{"compound": "4H-SiC", "space_group": "P63mc", "system": "Cl on C's site next to Sc on Si's site, 4H polytype, charge -2, on the C site with 4 Si at 1.88 to 1.90 Å and the Si site with 4 C at 1.88 to 1.89 Å, atom: Sc with 3 C at 2.07 to 2.14 Å and 1 Cl at 2.31 Å, part of the defect", "method": "r2SCAN ΔSCF", "remark": "such values missed their lab check, which had only other elements", "initial-state part of the Sc 2p shift (relative to Sc on Si's site at charge -1) [eV]": 0.45}
{"compound": "the reaction Ni(Me-amd)2* → Ni(CH3NC(CH3)NCH2)(Me-amd)* + H* on Al-terminated Ni2Al3(10-11)", "system": "Me-amd: N,N'-dimethylacetamidinate", "method": "r2SCAN+rVV10//rev-vdW-DF2", "remark": "this method puts whole depositions too far uphill", "reaction energy (each species adsorbed separately) [eV]": -0.62}
{"compound": "α-cristobalite SiO2(101) with 4.9 single silanols per nm²", "system": "reaction O-SiHCl2* + N2O → O-SiCl2(OH)* + N2 (oxidant's insertion; following O-H* + SiHCl3 → O-SiHCl2* + HCl; the grafted Si is bonded to one O of the surface), 1.63 nm² cell", "method": "HSE06-D3(BJ)//r2SCAN+rVV10", "calculated gap of the thin slab with its surface states (before the step) [eV]": 7.79, "highest occupied level of the slab (before the step, relative to vacuum) [eV]": -9.01, "lowest unoccupied level of the slab (before the step, relative to vacuum) [eV]": -1.22, "calculated gap of the thin slab with its surface states (at the transition state) [eV]": 4.55, "calculated gap of the thin slab with its surface states (after the step, with any gaseous product gone) [eV]": 7.44, "highest occupied level of the slab (after the step, with any gaseous product gone, relative to vacuum) [eV]": -8.59}
{"compound": "CH₃OH* decomposition to CH₂OH* and H* on the (111) face of iridium carrying 1.9 acetylacetonate groups per square nanometer", "system": "1.61 nm² cell, acac: acetylacetonate", "method": "r2SCAN+rVV10//rev-vdW-DF2", "remark": "the same calculation in rev-vdW-DF2 missed its lab check on clean surfaces' barriers; any barrier to entering the layer is left out", "energy of the transition state relative to the gas-phase reactant [eV]": -0.30}
{"compound": "reaction TiCpCl2* → TiCpCl* + Cl* on Si/Ti-terminated C54-TiSi2(131) (axes a < b < c)", "method": "rev-vdW-DF2", "remark": "this method puts whole depositions too far uphill", "reaction energy (each species adsorbed separately) [eV]": -0.24}
{"compound": "solid Mg(tmeda)(hfac)2", "system": "molecular solid, C2/c, 2 f.u. per primitive cell", "method": "rev-vdW-DF2", "remark": "this method missed its lab check on differences between like compounds", "change in zero-point energy on sublimation [kJ/mol]": -3.1}
{"compound": "aqueous Si–N cleavage of the SiF₃-NHSiF₃ cluster model of SiN_x with water as the reactant and H₃PO₄ as the promoter", "system": "associative pathway, 3 additional explicit waters, etchant concentration 1 mol/L", "method": "ωB97M-V/SMD//B3LYP-D4", "remark": "this method missed its lab check", "Gibbs energy of the fourth intermediate relative to the separated reactants (adduct, 25 °C) [kJ/mol]": -14.7, "Gibbs energy of the fifth transition state relative to the separated reactants (Si-O breaks and H transfer, 25 °C) [kJ/mol]": 25.6, "Gibbs energy of the fifth intermediate relative to the separated reactants (adduct, 25 °C) [kJ/mol]": 8.7, "Gibbs energy of the sixth transition state relative to the separated reactants (Si-N breaks, 25 °C) [kJ/mol]": 10.3, "Gibbs energy of the product complex relative to the separated reactants (25 °C) [kJ/mol]": -21.2}
{"compound": "transport of a substitutional Ge atom with an accompanying vacancy on the Ru sublattice along the Σ3 (111)[11̄0] symmetric tilt grain boundary of CsCl-prototype RuAl", "method": "DFT (r2SCAN)", "remark": "not checked against measurements; a path might leave an antisite behind", "migration barrier (along [1-10]) [eV]": 2.11, "migration barrier (along [11-2]) [eV]": 2.11, "migration barrier in the easiest direction minus the bulk's [eV]": -0.36, "migration barrier in the easiest direction minus the bulk's, plus the segregation energy [eV]": -1.84}
{"compound": "amorphous In-Ga oxide (In:Ga = 3:1)", "system": "O atom (bonded to 3 In; 2.37 Å from the defect) at an O vacancy with one H 2.3 Å away (charge -1; as H on metal; the missing O was bonded to 3 In; the metals nearest to the vacant site are In at 1.3 Å, In at 2.0 Å, In at 2.5 Å, In at 3.7 Å and In at 3.8 Å)", "method": "DFT (r2SCAN)", "remark": "not checked against measurements; a learned potential made the glass; the structure isn't a minimum in HSE06; it may ionize in a larger cell; metals trap two of the electrons, and in HSE06 such forms are almost never as stable as charge +1; without the cell's charged background, about 0.2 eV higher per unit of positive charge; with the core hole its sign may differ", "initial-state O 1s binding-energy shift (relative to its element's mean in the defect-free film) [eV]": -0.29, "initial-state O 1s binding-energy shift (relative to the same atom without the defect) [eV]": -0.12}
{"compound": "CdTe", "system": "Alᵢ center, atoms exchanged with reservoirs of the pure elements", "method": "hybrid DFT (HSE06)", "remark": "a lower state may be missing; the guest may have taken a host atom's site; not checked against measurements", "formation energy with Fermi level at valence band top (charge +1) [eV]": 1.16}
{"compound": "β-Ga2O3", "space_group": "C2/m", "system": "Be on Ga's site next to Sn on Ga's site, charge +1, spin 1/2, on the Ga site with 4 O at a mean 1.84 Å and the Ga site with 6 O at a mean 2.00 Å, about Cs symmetry, nucleus: Sn with 6 O at 2.02 to 2.09 Å, part of the defect, 3.58 Å from the atom with the most spin", "method": "DD-PBE0 on HSE06 geometries", "net spin on the atom (in its Voronoi cell) [electrons]": 0.000}
{"compound": "germanium (100) surface in the 2×1 reconstruction with one fluorine atom at each end of every dimer", "system": "etch step F2(g) → F (on a further Ge and a further Ge) + F (on the site's neighbour Ge), with the surface's Ge-Ge parted (the first reaction of F2 near the Ge-Ge back bond of (*Ge)2(*GeF)GeF), simulation box with 1.28 nm² in-plane area", "method": "r2SCAN+rVV10", "F-F distance at the transition state (a bond that the reaction breaks) [Å]": 1.44}
{"compound": "w-Al₀.₇₅Sc₀.₂₅N with 6.25% Zr and 2.08% compensating vacancies on the cation sublattice", "system": "(0001) thin film, in-plane biaxial strain 0%, one Al₃₂Sc₁₂Zr₃N₄₈ quasirandom supercell, homogeneous ferroelectric switching along the path through the planar h-BN-like configuration", "method": "DFT (PBEsol)", "remark": "not checked against measurements", "switching barrier [meV per formula unit]": 160.1, "energy of the reversed state relative to the start, with the dopants left in place [meV per formula unit]": 8.6, "spontaneous polarization (half the charge switched along c) [μC/cm²]": 99.1}
{"compound": "monoclinic HfO₂", "system": "La_Hf–Cuᵢ center, charge -1, spin 1/2, about C1 symmetry, nucleus: Cu with 3 O at 1.94 to 2.23 Å and 4 Hf at 2.59 to 2.77 Å, part of the defect and with the most spin", "method": "r2SCAN on HSE06 geometries", "remark": "transition-metal guests' couplings missed their lab check; this charge is never the stable one; much of the isotropic part may be the PAW potential's error; the orbital term is left out, and may be large", "isotropic ⁶³Cu hyperfine coupling a [MHz]": 1929}
{"compound": "diffusion of subsurface O toward the Si-terminated NbSi₂(101̄2) surface", "system": "initial state: most stable site 2.15–4.3 Å deep, final state: most stable subsurface site down to 2.15 Å, moving atom: the most weakly adsorbed of 10 O per cell (9.8 nm⁻²), others remain adsorbed", "method": "RPBE on rescaled rev-vdW-DF2 geometries", "remark": "not checked against measurements; the layer reconstructs the surface, and other reconstructions may be lower; not the effective barrier, as the route passes a lower minimum that would trap the atom", "energy of the saddle point relative to the starting site (without zero-point energy) [eV]": 0.76}
{"compound": "OsAl", "space_group": "Pm3̄m, cubic", "system": "vacancy-mediated Pt diffusion, occupying the Os lattice site, associated with a missing Os atom", "method": "DFT (r2SCAN)", "Bader charge of Pt (at the transition state) [e]": -2.10, "magnetic moment of Pt (at the transition state) [μB]": 0, "relaxation volume (at the transition state) [Å³]": 2.9, "shortest Pt-Al distance (at the transition state) [Å]": 2.61, "shortest Pt-Os distance (at the transition state) [Å]": 2.92}
{"compound": "A-La₂O₃", "system": "F_O–V_O center, charge -1, spin 1, on the O site with 6 La at a mean 2.73 Å and the O site with 4 La at a mean 2.39 Å, about Cs symmetry, nucleus: La with 6 O at 2.38 to 2.85 Å, 3.68 Å from the atom with the most spin", "method": "hybrid DFT (HSE06)", "remark": "hardly checked against measurements for such a metal; the orbital term is left out, and may be large; the isotropic part lacks core polarization", "isotropic ¹³⁹La hyperfine coupling a [MHz]": -8.16, "axial ¹³⁹La hyperfine coupling b (A∥ = a + 2b) [MHz]": 3.48}
{"compound": "diffusion of the pair of substitutional S and a vacancy on Al sites along the coincidence interface of Al3Sc(111) with Ru(0001)", "system": "coincidence lattice with 3:13 surface cells, θ = 16.1°, ε(Ru) = 2.7%, 2.7%", "method": "RPBE", "remark": "the same calculation in r2SCAN missed its lab check; an idealized interface", "migration barrier (along [10-1]) [eV]": 1.61, "migration barrier (along [-12-1]) [eV]": 1.61, "migration barrier in the easiest direction minus the bulk's [eV]": 0.38, "migration barrier in the easiest direction minus the bulk's, plus the segregation energy [eV]": -0.58}
{"compound": "Si", "system": "Bi_Si–Nᵢ center, charge +1, spin 1/2, about Cs symmetry, nucleus: Si with 3 Si at 2.34 Å and 1 Bi at 2.71 Å, 6.0 Å from the atom with the most spin", "method": "hybrid DFT (HSE06)", "remark": "sensitive to the k-mesh; the isotropic part lacks core polarization", "isotropic ²⁹Si hyperfine coupling a [MHz]": -70.2, "axial ²⁹Si hyperfine coupling b (A∥ = a + 2b) [MHz]": -20.9}
{"compound": "amorphous In-Ga-Zn oxide (In:Ga:Zn = 3:1:1)", "system": "O atom (bonded to 3 In and 1 Zn at 1.98 to 2.22 Å), defect-free, quenched sample 8", "method": "DFT (r2SCAN)", "remark": "such values missed their lab check; a learned potential made the glass; the sign means little, as η is near 1", "quadrupole coupling C_Q of ¹⁷O [MHz]": -0.91, "field-gradient asymmetry η": 0.94}
{"compound": "amorphous In-Ga-Zn-O (In:Ga:Zn = 2:1:3)", "system": "Zn atom (neighbours O at 1.89, 1.94, 1.97 and 2.05 Å; nearest metal Zn at 2.73 Å; 2.72 Å from the defect) at interstitial H (charge +1; as a hydroxyl; nearest metals Ga at 2.4 Å, In at 2.5 Å, Zn at 2.6 Å, Zn at 2.7 Å and In at 3.2 Å)", "method": "DFT (r2SCAN)", "remark": "not checked against measurements; a learned potential made the glass; includes a lasting rearrangement of the glass; without the cell's charged background, about 0.2 eV higher per unit of positive charge; with the core hole its sign may differ", "initial-state Zn 1s binding-energy shift (relative to its element's mean in the defect-free film) [eV]": 0.23, "initial-state Zn 1s binding-energy shift (relative to the same atom without the defect) [eV]": 0.31}
{"compound": "a-GaZnO (Ga:Zn = 1:2)", "system": "O atom (bonded to 4 Zn; 3.04 Å from the defect) at an O vacancy (charge 0; the missing O was bonded to 1 Ga and 3 Zn; nearest metals Zn at 1.4 Å, Ga at 1.7 Å, Zn at 2.5 Å, Zn at 2.7 Å and Zn at 2.8 Å)", "method": "DFT (r2SCAN)", "remark": "not checked against measurements; a learned potential made the glass; with the core hole its sign may differ", "initial-state O 1s binding-energy shift (relative to its element's mean in the defect-free film) [eV]": -0.26, "initial-state O 1s binding-energy shift (relative to the same atom without the defect) [eV]": -0.37}
{"compound": "the gas-phase protolysis Al(CH3)2Cl + HBr → Al(CH3)2Br + HCl", "method": "CCSD(T)//ωB97X-D3(BJ)", "remark": "the same calculation in ωB97M-V missed its lab check on activation energies; the saddle lies below the separated products; its basis overbinds saddles with such heavy atoms, so the barrier is probably too low", "activation enthalpy at 298 K (from separated reactants, singlet path) [kJ/mol]": -8.0}
{"compound": "anatase TiO₂(001) hydroxylated to 4.7 terminal OH groups/nm²", "system": "surface O atom (bonded to H and Ti, and to Al of the adsorbate; donating an H bond to O; 0.1 Å below the adsorbate-free surface's top heavy atom) beside the adsorbed product of the step O-H* + AlMe3 → O-AlMe2* + CH4, coverage 0.78 × 10¹⁴ cm⁻²", "method": "PBEsol ΔSCF on r2SCAN+rVV10 geometries", "remark": "its lab check passed, but had no case like this; the real surface's full reconstruction is left out; the product may have lower forms", "core-level O 1s binding energy (from the vacuum level of the adsorbate-free surface, calibrated to one measured line) [eV]": 537.02, "core-level O 1s binding-energy shift (relative to the substrate's own line) [eV]": 1.33}